Task: estimate the r²SCAN result for Li2ClI (space group I-42d) ((001) plane strained biaxially by -1.5%).
Answer: lattice constant a 5.852 Å, lattice constant c 12.09 Å, density 2.828 g/cm³, mean distance to the nearest neighbour 2.484 Å, shortest distance from Li to its first shell of neighbours 2.393 Å and longest distance from Li to its first shell of neighbours 2.393 Å

Q: What does GGA-PBEsol give for Ta4WCr (space group P4/mmm)?
A: The lattice constant a is 3.174 Å, the lattice constant c is 9.659 Å, the density is 16.38 g/cm³, the mean distance to the nearest neighbour is 2.721 Å and the mean distance from Ta to its 14 nearest neighbours is 2.953 Å.